{"formula": "Ti₅Rh₄Pt", "sg": "P4/mmm, tetragonal", "case": "(110) slab, 4.1 Å thin film", "xc": "HSE", "density of states within about 0.2 eV of the Fermi level [states/eV per atom]": 0.704}
{"formula": "Zr₂Nb₂C₃", "sg": "C2/m, monoclinic", "xc": "LDA", "density of states within about 0.2 eV of the Fermi level [states/eV per atom]": 0.314}
{"formula": "PdCo3SiGe3", "sg": "Cm", "xc": "GGA-PBEsol", "density of states within about 0.2 eV of the Fermi level [states/eV per atom]": 0.559, "shear modulus (Hill average) [GPa]": 54.61, "Young's modulus (Hill average) [GPa]": 147.9, "Poisson's ratio (Hill average)": 0.354, "longitudinal speed of sound in a polycrystal [km/s]": 5.411, "transverse speed of sound in a polycrystal [km/s]": 2.570}
{"formula": "LaRhPdP₂", "case": "(100)-oriented film, with a thickness of about 8 Å, orientation given in the ordered crystal's own axes", "xc": "GGA-PBEsol", "density of states within about 0.2 eV of the Fermi level [states/eV per atom]": 0.619}
{"formula": "LaPdSb₂", "case": "(100)-oriented film, ~9 Å thick, outermost Sb replaced by As", "xc": "HSE", "density of states within about 0.2 eV of the Fermi level [states/eV per atom]": 0.368}
{"formula": "SrIr2Si2", "sg": "I4/mmm", "case": "(100) surface, 16.4 Å film", "xc": "HSE12", "density of states within about 0.2 eV of the Fermi level [states/eV per atom]": 0.307}
{"formula": "Ag3Cu", "sg": "P4/nmm", "case": "(100) surface, 5.7 Å film", "xc": "r²SCAN+D3(BJ)-ATM", "density of states within about 0.2 eV of the Fermi level [states/eV per atom]": 0.277}
{"formula": "La₅RuSn₂", "case": "(010)-oriented film, ~12 Å thick, indexed on the ordered crystal's axes, outermost La replaced by Lu", "xc": "GGA-PBEsol", "density of states within about 0.2 eV of the Fermi level [states/eV per atom]": 0.988}
{"formula": "V₂CS", "sg": "R3̄m, rhombohedral", "case": "(112̄0) slab, 7.6 Å thin film", "xc": "GGA-PBEsol", "density of states within about 0.2 eV of the Fermi level [states/eV per atom]": 0.904}
{"formula": "Ba2SrAg", "sg": "R3m", "case": "(11-20) surface, 9.0 Å film", "xc": "HSE", "density of states within about 0.2 eV of the Fermi level [states/eV per atom]": 1.155}
{"formula": "Ga₃BNAs₃", "sg": "Cm, monoclinic", "xc": "HSE", "density of states within about 0.2 eV of the Fermi level [states/eV per atom]": 0.026}
{"formula": "RuPtZnAl", "sg": "F4̄3m, cubic", "case": "(110) slab, 4.2 Å thin film", "xc": "r²SCAN", "density of states within about 0.2 eV of the Fermi level [states/eV per atom]": 0.885}
{"formula": "Nb₂MnPd", "sg": "P4/mmm, tetragonal", "case": "(110) slab, 8.1 Å thin film", "xc": "HSE03", "density of states within about 0.2 eV of the Fermi level [states/eV per atom]": 0.564}
{"formula": "SrMg₃La₂", "sg": "P4/mmm, tetragonal", "case": "(110) slab, 11.3 Å thin film", "xc": "v2-sregTM", "remark": "doubtful", "density of states within about 0.2 eV of the Fermi level [states/eV per atom]": 1.118}
{"formula": "LaNiAl4Ge2", "sg": "R-3m", "case": "(10-10) surface, 3.6 Å film", "xc": "r²SCAN", "density of states within about 0.2 eV of the Fermi level [states/eV per atom]": 0.621}
{"formula": "CoPdGe₂Si₂", "sg": "R3m, rhombohedral", "xc": "SG4", "density of states within about 0.2 eV of the Fermi level [states/eV per atom]": 0.256}
{"formula": "Ti₂WCu₄Al", "sg": "P2₁/m, monoclinic", "case": "(010) slab, 6.7 Å thin film", "xc": "AM05", "density of states within about 0.2 eV of the Fermi level [states/eV per atom]": 0.725}
{"formula": "Pt₂CuZn", "sg": "I4/mmm, tetragonal", "xc": "GGA-PBEsol", "density of states within about 0.2 eV of the Fermi level [states/eV per atom]": 0.366, "mean Fermi velocity [10⁵ m/s]": 7.708, "shear modulus (Hill average) [GPa]": 68.58, "Young's modulus (Hill average) [GPa]": 185.9, "elastic constant C11 [GPa]": 294.7, "elastic constant C12 [GPa]": 175.5}
{"formula": "AgIn₅", "case": "(110)-oriented film, ca. 9 Å thick", "xc": "GGA-PBEsol", "remark": "doubtful", "density of states within about 0.2 eV of the Fermi level [states/eV per atom]": 0.447}
{"formula": "LaNiSiN", "sg": "P4/nmm", "xc": "HSE", "density of states within about 0.2 eV of the Fermi level [states/eV per atom]": 0.358}
{"formula": "Ru₂IrO₆", "sg": "P3̄m1, trigonal", "case": "(0001) slab, 8.2 Å thin film", "xc": "r²SCAN", "density of states within about 0.2 eV of the Fermi level [states/eV per atom]": 0.242}
{"formula": "Hf₄Sb₂AsP", "case": "(112̄0)-oriented film, ca. 8 Å thick", "xc": "GGA-PBEsol", "density of states within about 0.2 eV of the Fermi level [states/eV per atom]": 0.639}
{"formula": "CaLaCuGa", "case": "(110) film, about 10 Å thick, with Ba for the outermost Ca", "xc": "r²SCAN", "density of states within about 0.2 eV of the Fermi level [states/eV per atom]": 0.577}
{"formula": "Ti₃VCo₄", "sg": "P4/mmm, tetragonal", "case": "(110) slab, 4.1 Å thin film", "xc": "GGA-PBEsol", "density of states within about 0.2 eV of the Fermi level [states/eV per atom]": 0.987, "largest spin moment on one atom [μB]": 0.000}
{"formula": "TaVCrC₂", "sg": "R3m, rhombohedral", "case": "(112̄0) slab, 7.4 Å thin film", "xc": "r²SCAN", "remark": "doubtful", "density of states within about 0.2 eV of the Fermi level [states/eV per atom]": 0.492, "spin polarisation near the Fermi level [%]": 15.74, "largest spin moment on one atom [μB]": 2.167}
{"formula": "TiPd₃Zn₂", "sg": "P4/mmm, tetragonal", "case": "(101) slab, 11.0 Å thin film", "xc": "r²SCAN", "density of states within about 0.2 eV of the Fermi level [states/eV per atom]": 0.464, "spin polarisation near the Fermi level [%]": 22.97, "largest spin moment on one atom [μB]": 0.893}
{"formula": "TiV₅", "sg": "Cmmm, orthorhombic", "case": "(100) slab, 6.5 Å thin film", "xc": "LDA", "density of states within about 0.2 eV of the Fermi level [states/eV per atom]": 1.716}
{"formula": "Mg4La2PtAg", "sg": "Amm2", "case": "(110) surface, 3.9 Å film", "xc": "SCAN+rVV10", "density of states within about 0.2 eV of the Fermi level [states/eV per atom]": 0.852}
{"formula": "Ga3Al2N3P2", "sg": "R3m", "xc": "LDA", "density of states within about 0.2 eV of the Fermi level [states/eV per atom]": 0.077}
{"formula": "Zr₆In₂N", "sg": "Fm3̄m, cubic", "case": "(111) slab, 20.6 Å thin film", "xc": "GGA-PBEsol", "density of states within about 0.2 eV of the Fermi level [states/eV per atom]": 1.236}
{"formula": "TiTaNbMo6", "sg": "Fmm2", "case": "(100) surface, 9.1 Å film", "xc": "GGA-PBEsol", "remark": "doubtful", "density of states within about 0.2 eV of the Fermi level [states/eV per atom]": 0.996}
{"formula": "CoPt₈", "sg": "I4/mmm, tetragonal", "case": "(110) slab, 5.8 Å thin film", "xc": "r²SCAN", "density of states within about 0.2 eV of the Fermi level [states/eV per atom]": 1.217, "spin polarisation near the Fermi level [%]": -1.63, "largest spin moment on one atom [μB]": 2.331}